With HSE06, we obtain for substitutional Nb on the La site in cubic lanthana (24d site, 6-fold O coordination, mean distance 2.45 Å) (remark: a charge may not be stable) a ZPL for capture of a valence-band hole (initial charge state +1) of 3.95 eV, a relaxation energy for hole capture in charge state +1 of 1.17 eV, a mean phonon energy E_ph for capture of a hole by the +1 charge state of 68 meV, a lower bound on the HR factor for hole capture at charge +1 of 17.2, a classical energy barrier for hole capture by multiphonon emission at charge +1 of 1.67 eV and an emission peak energy for radiative hole capture in charge state +1 of 2.79 eV. With r²SCAN+rVV10 with HSE06 band edges, we obtain for substitutional Ta on the Mg site in cubic Mg3CdTe4 (P-43m) (alloy with an ordered atomic arrangement) a zero-phonon line for electron capture in charge state +2 of 2.01 eV, a relaxation energy for electron capture in charge state +2 of 0.22 eV, a mean energy of the phonons coupled to electron capture by a center of charge +2 of 25 meV, a lower bound on the HR factor for electron capture at charge +2 of 9.2, a configuration-coordinate crossing-point barrier for electron capture by the +2 charge state of 3.55 eV and an emission linewidth at 300 K for electron capture by the +2 charge state of 0.26 eV. Calculations on substitutional K on the Mg site in orthorhombic MgZnO2 (Pmc2_1) (alloy with an ordered atomic arrangement) with HSE06 (remark: not checked against measurements) yield a zero-phonon line for electron capture in charge state 0 of 2.94 eV, a relaxation energy for electron capture in charge state 0 of 0.96 eV, a mean energy of the phonons coupled to electron capture by a center of charge 0 of 51 meV, a lower bound on the HR factor for electron capture at charge 0 of 19.0, a configuration-coordinate crossing-point barrier for electron capture by the 0 charge state of 1.02 eV and a vertical emission energy for radiative electron capture by the 0 state of 1.98 eV.